Formula & Space group & Case & Functional & Remark & Formation energy [eV] \\
\hline
tetragonal NiRuSi₄ & P4/mmm, tetragonal & neutral silicon-on-nickel antisite defect (Si(Ni)), 24 atoms per supercell, pure elements as reference & RPBE & doubtful: it includes the strain energy of another functional's geometry & 1.9 \\
monoclinic Al₆WZr & C2/m, monoclinic & neutral hydrogen interstitial (Hᵢ), in-plane biaxial strain of +1%, (001)-oriented ({101} in the tetragonal setting), supercell size 24 atoms, elemental reference states & MACE-MPA-0 (machine-learned potential) & - & 0.3 \\
trigonal GaIn₂Sb₃ & P3m1, trigonal & neutral vacancy on the gallium sublattice (V(Ga)), 24 atoms per supercell, pure elements as reference & GGA-PBEsol & doubtful: it includes the strain energy of another functional's geometry & 2.3 \\
BP & I-4m2 & neutral B vacancy, under +1.6% of biaxial strain in the (001) plane, 32-atom cell, P-rich & DFT-LDA & doubtful: it includes the strain energy of another functional's geometry & 3.1 \\